First-principles data

Compound, Space group, Method, Result
NbRu4Sn3, I4/mmm, DFT (r2SCAN), rigidity modulus 76.1 GPa; Young's modulus 204 GPa; ν 0.34; ρ 10.9 g/cm^3; bulk modulus 210 GPa; elastic anisotropy index Aᵁ 0.10
CaCuMgF6, P-31c, DFT (r2SCAN), computed energy gap 1.13 eV